TiCo$_{3}$Zn$_{2}$ (P4/mmm, No. 123)
functional: HSEsol
lowest optical-branch frequency at the BZ center (negative for an imaginary mode): 145.8 cm-1

NbZr$_{3}$C$_{4}$ (Pmmm, No. 47)
functional: rev-vdW-DF2
density of states within about 0.2 eV of the Fermi energy: 0.244 states/eV per atom

Cu2CdTiS4 (I-42m)
functional: DFT-r2SCAN
lowest optical-branch frequency at the BZ center (negative for an imaginary mode): 62.29 cm-1

Zn$_{5}$S$_{2}$Se$_{2}$Te (R3m, No. 160)
functional: PET-OMat-S+D3(BJ) (machine-learned potential)
lowest optical-branch frequency at the BZ center (negative for an imaginary mode): 31.78 cm-1
Tr(κ$_{L}$)/3 at 300 K: 7.043 W m⁻¹ K⁻¹
κ$_{lat}$ ⊥ c at 300 K: 8.338 W m⁻¹ K⁻¹
c-axis lattice thermal conductivity at 300 K: 4.455 W m⁻¹ K⁻¹
direction-averaged lattice contribution to the thermal conductivity at 300 K with every element isotopically pure: 7.287 W m⁻¹ K⁻¹